Simulation summary

Task: estimate the HLE16 result for the (100) surface of RaSr2F6 in I4/mmm (4.2 Å film).
Answer: electron affinity χ 1.32 eV